First-principles data

| compound | space group | system | functional | result |
|---|---|---|---|---|
| NaTe3 | P4/nmm | - | r²SCAN+rVV10 | least plasma energy over polarisations 0.26 eV; share of sunlight that a flat surface absorbs 30 %; plasmonic quality −ε1/ε2 at 633 nm 0.00; reflectance at 633 nm 73 % |
| hexagonal yttrium copper silicide (YCuSi) | P6_3/mmc, hexagonal | wavelength: 633, thickness: 10 | DFT-PBEsol | least plasma energy over polarisations 2.49 eV; ratio of the second-greatest to the greatest of the three principal plasma energies 1; reflectance at 633 nm 57 %; plasmonic quality −ε1/ε2 at 633 nm 0.60; lightness L* 70; redness a* 14 |